DFT-r2SCAN predicts that an O atom (bonded to 3 In and 1 Ga; 3.19 Å from the defect) at interstitial H (charge -1; as H on metal; nearest metals Ga at 1.7 Å, In at 2.0 Å, In at 2.4 Å, In at 3.2 Å and Ga at 3.4 Å) in amorphous InGaZnO4 of low density (4.75 g/cm³) (remark: such values missed their lab check; a learned potential made the glass; usually not the lowest form at this charge) has a quadrupole coupling C_Q of ¹⁷O of -2.77 MHz and a field-gradient asymmetry η of 0.60.